First-principles data

Ba4Ga2Te2S5 (P4/mbm) / r²SCAN+rVV10 / bulk modulus K: 42 GPa